{"compound": "zinc-blende InAs", "space_group": "F-43m", "system": "+2.25% biaxial strain in the (110) plane", "method": "SevenNet-l3i5 (machine-learned potential)", "min. optical phonon freq. at Γ (imag. as negative) [1/cm]": 189.4}
{"compound": "Co7Fe3", "space_group": "P3m1", "method": "PET-OMat-S (machine-learned potential)", "min. optical phonon freq. at Γ (imag. as negative) [1/cm]": 42.90}
{"compound": "ZnSe (zinc selenide)", "space_group": "P6_3mc", "system": "in the unit cell of ZnS", "method": "MACE-MPA-0+D3(BJ) (machine-learned potential)", "min. optical phonon freq. at Γ (imag. as negative) [1/cm]": 27.68}
{"compound": "C3Ge9Sn4", "space_group": "P3m1", "method": "PET-OMAD-S (machine-learned potential)", "min. optical phonon freq. at Γ (imag. as negative) [1/cm]": 26.60}
{"compound": "In2PAs", "space_group": "P-4m2", "system": "+1% biaxial strain in the (100) plane", "method": "GFN1-xTB (tight binding)", "min. optical phonon freq. at Γ (imag. as negative) [1/cm]": 36.89}
{"compound": "GaTe (gallium telluride)", "space_group": "P6_3/mmc", "system": "in the unit cell of GaSe", "method": "PBE+D3(BJ)", "min. optical phonon freq. at Γ (imag. as negative) [1/cm]": 34.29}
{"compound": "Ca2HfSnO6", "space_group": "P4/mmm", "method": "SevenNet-0+D3(BJ) (machine-learned potential)", "min. optical phonon freq. at Γ (imag. as negative) [1/cm]": -126.6}
{"compound": "Al2B6Mn", "space_group": "R-3m", "method": "MACE-MPA-0 (machine-learned potential)", "min. optical phonon freq. at Γ (imag. as negative) [1/cm]": 112.3}
{"compound": "MgS4Zn3", "space_group": "P3m1", "system": "-3.6% [0001] uniaxial strain, lateral dimensions fixed", "method": "DFT (PBEsol)", "min. optical phonon freq. at Γ (imag. as negative) [1/cm]": 46.48, "mean clamped-ion dielectric constant": 5.512, "orientationally averaged refractive index in the long-wavelength limit": 2.348, "optical anisotropy Δn (ne − no)": -0.026}
{"compound": "AsCd2Cl", "space_group": "P3m1", "method": "DFT (PBE)", "min. optical phonon freq. at Γ (imag. as negative) [1/cm]": 28.98}
{"compound": "In2Al2AsSb3", "space_group": "Pmm2", "method": "DFT (PBE)", "min. optical phonon freq. at Γ (imag. as negative) [1/cm]": 41.23}
{"compound": "TiAl", "space_group": "P-6m2", "system": "+2% biaxial strain in the (0001) plane", "method": "EAM (force field)", "min. optical phonon freq. at Γ (imag. as negative) [1/cm]": 179.4}
{"compound": "BaO6PbSn2", "space_group": "Amm2", "system": "under biaxial strain of +1% in the (001) plane, other dimensions fixed", "method": "PET-OMAD-S+D3(BJ) (machine-learned potential)", "min. optical phonon freq. at Γ (imag. as negative) [1/cm]": -42.19}
{"compound": "rock-salt zirconium nitride", "space_group": "Fm-3m", "system": "ε_biax = +3% in the (001) plane", "method": "DFT-LDA", "min. optical phonon freq. at Γ (imag. as negative) [1/cm]": 430.3}
{"compound": "Al3GaN4", "space_group": "P-43m", "method": "r2SCAN meta-GGA", "min. optical phonon freq. at Γ (imag. as negative) [1/cm]": 247.1}
{"compound": "SnCdS2", "space_group": "Pm", "system": "on the lattice of SnZnS2", "method": "rVV10", "min. optical phonon freq. at Γ (imag. as negative) [1/cm]": 38.38}